Calculated properties

A W atom occupying a Zr lattice site in ordered Zr0.25Ti0.75Si (Pm) (1/4 substitution) was studied in DFT (LDA), where its substitution energy equals 1.75 eV.
A P atom occupying a Se lattice site in ordered PbS0.5Se0.5 (R-3m) (1/7 substitution) was studied in DFT-PBEsol, where its substitution energy equals 1.39 eV.
A La atom occupying an Y lattice site in FeB-type NiY (1/16 substitution) was studied in DFT-r2SCAN, where its substitution energy equals 0.37 eV.
Within MACE-MPA-0 (machine-learned potential), an In atom occupying a Zn lattice site in ZnCd2Te3 (Cm) (1/5 substitution) is found to have a substitution energy of 0.63 eV.